With HISS, we obtain for interstitial O near the a-HfO2/a-InGa3Zn2O8 interface (located 1.0 Å from interface 2 within a-InGa3Zn2O8, at q = +2 bonded to 1 Hf + 1 In + 2 O, at q = -2 bonded to 2 Hf + 1 In) (remark: one site in one model; the glass itself may hold the carrier; not converged with the cell's size; the same calculation in HSE06 missed its lab check) a transition level above valence band of amorphous InGa3Zn2O8 (+2/+1) of 0.66 eV.
With HISS, we obtain for interstitial In near the a-Al2O3/a-InGa3Zn2O8 interface (depth of 4.9 Å in amorphous Al2O3 from interface 2, 5 O neighbor(s) in charge state +3, 2 O neighbor(s) in charge state +1) (remark: one site in one model; a metastable level in HSE06; includes a wider rearrangement of the stack; the defect moves or rebonds away from this site; the same calculation in HSE06 missed its lab check) a transition level above valence band of amorphous InGa3Zn2O8 (+2/+1) of 3.63 eV.